Calculated properties

r²SCAN run on SrNi4Sn2 in I4/mcm, (101) surface, 13.7 Å film finished: surface energy = 1.22 J/m²
HSE run on LiO2 in Pa-3, (001) surface, 9.6 Å film (remark: doubtful: it includes the strain energy of another functional's geometry) finished: surface energy = -1.35 J/m²
HSE run on In1 Sc1 Zn1(11-20) surface in #186, 8.9 Å thick (remark: doubtful: it includes the strain energy of another functional's geometry) finished: surface energy = 1.32 J/m²
GGA-PBEsol run on NaCuF3 in Pnma, (001) surface, 8.1 Å film (remark: doubtful: the cell isn't fully relaxed) finished: surface energy = 0.34 J/m²
MS0 run on Bi1 S4 Sr3(100) surface in #139, 15.0 Å thick (remark: doubtful: it includes the strain energy of another functional's geometry) finished: surface energy = 0.36 J/m²
HSE run on Ca1 Cu1 Te3 Y1(010) surface in #11, 6.3 Å thick finished: surface energy = 0.69 J/m²
HSE run on Ga1 Sc3 Zn2(110) surface in #123, 9.3 Å thick (remark: doubtful: it includes the strain energy of another functional's geometry) finished: surface energy = 1.43 J/m²
PET-MAD-S 1.6 (machine-learned potential) run on F6 Nb1 Pb1(110) surface in #225, 9.4 Å thick finished: surface energy = 0.25 J/m²
HSE run on Cu2 Sc3(110) surface in #123, 9.1 Å thick (remark: doubtful: it includes the strain energy of another functional's geometry) finished: surface energy = 1.27 J/m²
HSE run on Cd2 F5 K1(100) surface in #71, 8.7 Å thick finished: surface energy = 0.47 J/m²
BEEF-vdW run on As1 Ga2 In3 Sb4(100) surface in #44, 8.9 Å thick (remark: doubtful: it includes the strain energy of another functional's geometry) finished: surface energy = 0.42 J/m²
r²SCAN+rVV10 run on Al3 Co2 Pd1(110) surface in #123, 4.0 Å thick finished: surface energy = 2.16 J/m²
r²SCAN+D4 run on Ga1 In5 Sb6(100) surface in #5, 20.5 Å thick finished: surface energy = 0.54 J/m²
r²SCAN run on Mg1 Zn2 Zr1(110) surface in #225, 6.9 Å thick finished: surface energy = 1.34 J/m²
WC run on ordered Ba2As0.5P0.5(101) surface in #123, 13.2 Å thick (remark: doubtful: it includes the strain energy of another functional's geometry) finished: surface energy = 0.39 J/m²
GGA-PBEsol run on Ge4 S2 Se1 Te1(11-20) surface in #160, 9.8 Å thick finished: surface energy = 0.34 J/m²
r²SCAN run on Ag13 In2(110) surface in #2, 7.8 Å thick finished: surface energy = 1.04 J/m²
r²SCAN run on Sr2IrGe in Amm2, (110) surface, 9.5 Å film finished: surface energy = 0.80 J/m²
HSE run on N1 V8(100) surface in #136, 8.6 Å thick (remark: doubtful: it includes the strain energy of another functional's geometry) finished: surface energy = 3.01 J/m²
LDA run on Nb3 Si2(100) surface in #127, 16.8 Å thick (remark: doubtful: it includes the strain energy of another functional's geometry) finished: surface energy = 2.79 J/m²
PET-OMAD-S (machine-learned potential) run on Ag2 Ge1 Hg1 Se2 Te2(110) surface in #42, 9.2 Å thick finished: surface energy = 0.28 J/m²
TM run on Cu1 In3 Ir2 Mg3(10-10) surface in #189, 13.2 Å thick (remark: doubtful: it includes the strain energy of another functional's geometry) finished: surface energy = 1.57 J/m²
HSE run on KRhTe2 in P-3m1, (10-10) surface, 10.6 Å film (remark: doubtful: it includes the strain energy of another functional's geometry) finished: surface energy = 0.41 J/m²
GGA-PBEsol run on alpha-OsP4 in P21/c, (010) surface, 4.7 Å film finished: surface energy = 1.66 J/m²
HSE run on AgIBr2 in C2/m, (100) surface, 11.0 Å film finished: surface energy = 0.03 J/m²
HSE run on Cu1 Mg1 Rh1 Sn1(110) surface in #216, 6.7 Å thick (remark: doubtful: it includes the strain energy of another functional's geometry) finished: surface energy = 1.05 J/m²
HSE run on Mg1 Pb3 S4(11-20) surface in #166, 10.1 Å thick finished: surface energy = 0.40 J/m²
GGA-PBEsol run on As2 Ba1 Nb1 Rh1(100) surface in #119, 10.2 Å thick finished: surface energy = 1.34 J/m²
HSE run on Ag7 Al3(100) surface in #2, 7.8 Å thick (remark: doubtful: it includes the strain energy of another functional's geometry) finished: surface energy = 1.00 J/m²
HSE run on La5 Ni1 Te2(010) surface in #55, 12.5 Å thick (remark: doubtful: it includes the strain energy of another functional's geometry) finished: surface energy = 0.68 J/m²
r²SCAN run on Ga2 In2 S3 Se3(100) surface in #5, 14.3 Å thick (remark: doubtful: it includes the strain energy of another functional's geometry) finished: surface energy = 0.34 J/m²
BEEF-vdW run on Sc5RuPd4 in P4/mmm, (110) surface, 6.9 Å film (remark: doubtful: it includes the strain energy of another functional's geometry) finished: surface energy = 1.38 J/m²